Computed values

bixbyite In2O3 (#206), Hg incorporated on the In sublattice, charge 0, spin 1/2, on the In site with 6 O at a mean 2.19 Å, about C2 symmetry, nucleus: In with 6 O at 2.11 to 2.22 Å, 4.17 Å from the atom with the most spin, mean of 2 alike; DFT-HSE06; CQ(¹¹⁵In) 158 MHz; quadrupole asymmetry parameter 0.62; net spin within the atom's Voronoi cell -0.001 electrons; atomic s spin population ρs (PAW sphere) -0.001 electrons; net p-electron spin within the atom's projector augmented-wave sphere -0.001 electrons
monoclinic HfO2 (P21/c), In on Hf's site next to N on O's site, charge +3, spin 1/2, on the O site with 3 Hf at a mean 2.08 Å, about C1 symmetry, nucleus: In with 6 O at 2.07 to 2.26 Å, part of the defect, 2.93 Å from the atom with the most spin; DD-PBE0 on HSE06 geometries; CQ(¹¹⁵In) 141 MHz; net spin within the atom's Voronoi cell -0.001 electrons
InGaZnO4 (P2/m), Mg on Zn's site next to W on In's site, Ga and Zn ordered in rows, charge +1, spin 1, on the In site with 6 O at a mean 2.19 Å, about C1 symmetry, nucleus: In with 6 O at 2.15 to 2.23 Å, 3.32 Å from the atom with the most spin; PBEsol on HSE06 geometries (remark: sensitive to the k-mesh); CQ(¹¹⁵In) 143 MHz; net spin within the atom's Voronoi cell 0.029 electrons